DFT results

Na4HgF4 (space group #139); r²SCAN+rVV10; formation energy -2.58 eV per atom
Na2BaCoV2O8 (space group P-3); r²SCAN+U; formation energy -2.45 eV per atom
MgMnIr2 (space group #225); DFT-r2SCAN; formation energy -0.39 eV per atom
LiZnScN2 (space group P3m1); r²SCAN+rVV10; formation energy -1.10 eV per atom